First-principles data

DFT-r2SCAN predicts that TaW2Mo (space group F-43m) has a volume-normalized absorption cross section of a small nanosphere in water (400–700 nm) of 11 μm²/μm³ and a volume-normalized absorption cross section of a small nanosphere in water (700–1350 nm) of 4.1 μm²/μm³.
DFT-r2SCAN predicts that RuBe2 (space group P63/mmc) has a mean Bader effective charge QB of Ru of -1.57 e and a mean Bader effective charge QB of Be of 1.46 e.
DFT-r2SCAN gives FeIrAs6 (space group C2/m) a volume of 18.6 Å3/atom.
r²SCAN+rVV10 predicts that CsCu2SbCl6 (space group R-3) has a volume of 31.5 Å3/atom.